First-principles data

r²SCAN+rVV10 predicts that a vacuum-separated Hf<sub>0.5</sub>Zr<sub>0.5</sub>O<sub>2</sub> (111) slab containing 5 cation planes and constructed from the non-centrosymmetric orthorhombic structure (space group Pca2_1) (P<sub>s</sub> along c, interleaved Hf and Zr atomic layers, H⁺(ads) on the negative surface and OH⁻(ads) on the positive, 2 each per 45 Å² cell) (remark: not checked against measurements) has a (d_4,5 − d<sub>bulk</sub>)/d<sub>bulk</sub> for cation planes numbered from the +P face of -0.7 %.